| compound | space group | method | result |
|---|---|---|---|
| CoZnSr<sub>2</sub>O<sub>4</sub> | #11 | r2SCAN+U | mass density 5.49 g/cm3; formation energy ΔE<sub>cp</sub> relative to the most competing phases -1 meV/atom |
| V<sub>2</sub>ZrO<sub>6</sub> | #61 | r2SCAN+U | largest site-resolved magnetic moment 0.74 μB; magnetic polarization J 0.00 T; energy advantage of parallel spin alignment over the best alternative arrangement -1 meV per magnetic atom |
| V<sub>2</sub>Zn<sub>3</sub>N<sub>5</sub> | #36 | r2SCAN | formation energy from the elements -0.62 eV atom⁻¹ |
| WV<sub>8</sub>Ge | #88 | r2SCAN | shear modulus 53 GPa; elastic modulus (E) 146 GPa |